Calculated properties

formula & symmetry & method & upper limit of the Fermi level under n-type doping, measured down from the CBM [eV] \\
\hline
Ba3SrO4 & Pm-3m & the study of doping limits (r2SCAN, against HSE06's band edges) & 0.41 \\
Cu2SnCl4 & I422 & the study of doping limits (r2SCAN+rVV10, against HSE06's band edges) & 1.69 \\